Calculated properties

Crystal & Space group & Case & Functional & Result \\
\hline
AgSr$_{2}$Zn$_{7}$ & P-4m2, #115 & (112)-oriented surface, terminated by 2 Zn, with Sr$_{2}$AgZn$_{3}$ beneath & r2SCAN meta-GGA & Δz of surface Zn (positive away from the slab center) -0.21 Å \\
AgInMg$_{2}$Te$_{4}$ & I-42m, #121 & (001)-oriented surface, terminated by a half layer of Mg, with 2 Te beneath & r²SCAN+rVV10 & Δz of surface Mg (positive away from the slab center) -2.49 Å \\
orthorhombic B$_{2}$Mo$_{2}$Ni & - & (011)-oriented surface, terminated by a half layer of Ni, with MoB beneath & r2SCAN meta-GGA & Δz of surface Ni (positive away from the slab center) -0.09 Å \\
BeS$_{5}$Zn$_{4}$ & I-4m2, #119 & (100)-oriented surface, BeS5Zn4-terminated, with BeS5Zn4 beneath & r2SCAN meta-GGA & Δz of surface Be (positive away from the slab center) -0.52 Å \\
P$_{2}$S$_{8}$Zr & P-4n2, #118 & (001)-oriented surface, S-terminated, with a half layer of S, P and S beneath & r²SCAN+rVV10 & Δz of surface S (positive away from the slab center) 0.12 Å \\
S$_{3}$Sb$_{2}$ & C2/m, #12 & (100)-oriented surface, S-terminated, with SbS beneath & r²SCAN+rVV10 & Δz of surface S (positive away from the slab center) -0.07 Å \\
B$_{2}$La$_{5}$N$_{6}$ & C2/m, #12 & (010)-oriented surface, B2La5N6-terminated, with B2La5N6 beneath & r2SCAN meta-GGA & Δz of surface B (positive away from the slab center) 0.13 Å \\
Hf$_{2}$NiRuSb$_{2}$ & I-42d, #122 & (101)-oriented surface, terminated by a half layer of HfSb, with Ru, HfSb and Ni beneath & r2SCAN meta-GGA & Δz of surface Hf (positive away from the slab center) -0.25 Å; Δz of surface Sb (positive away from the slab center) 0.07 Å \\
ITl & Cmcm, #63 & (111)-oriented surface, Tl-terminated, with I beneath & r²SCAN+rVV10 & Δz of surface Tl (positive away from the slab center) -0.14 Å \\
B$_{6}$CdH$_{12}$N$_{4}$O$_{10}$ & Fdd2, #43 & (100)-oriented surface, terminated by O (out of CdN$_{2}$O$_{2}$), with B (out of NH$_{3}$BO), O, B, a half layer of H, a half layer of O, a half layer of H, NH$_{3}$O (out of NH$_{3}$BO), HB, CdN$_{2}$O (out of CdN$_{2}$O$_{2}$) and HB beneath & r²SCAN+rVV10 & Δz of surface O (positive away from the slab center) -0.18 Å \\
AgF & P6$_{3}$/mmc, #194 & (10-11)-oriented surface, terminated by a half layer of F, with Ag beneath & r2SCAN meta-GGA & Δz of surface F (positive away from the slab center) -0.39 Å \\
Zn2Si2As3P & C2 & (100) surface, ending in half a plane of As over ZnSi & r2SCAN meta-GGA & Δz of surface As (positive away from the slab center) 0.12 Å \\
Co$_{5}$NiS$_{8}$ & F-43m, #216 & (110)-oriented surface, terminated by a half layer of S, with a half layer of Co, a half layer of S and NiCo$_{3}$S$_{4}$ beneath & r2SCAN meta-GGA & Δz of surface S (positive away from the slab center) -0.08 Å \\
β-SSn & Cmcm, #63 & (010)-oriented surface, Sn-terminated, with S beneath & r²SCAN+rVV10 & Δz of surface Sn (positive away from the slab center) 0.02 Å \\
AlBaMgZn$_{2}$ & I-4m2, #119 & (112)-oriented surface, Zn-terminated, with BaMgAl beneath & r2SCAN meta-GGA & Δz of surface Zn (positive away from the slab center) -0.49 Å \\
AlAuMg$_{2}$ & P6$_{3}$/mmc, #194 & (10-11)-oriented surface, Mg-terminated, with MgAl beneath & r2SCAN meta-GGA & Δz of surface Mg (positive away from the slab center) -0.02 Å \\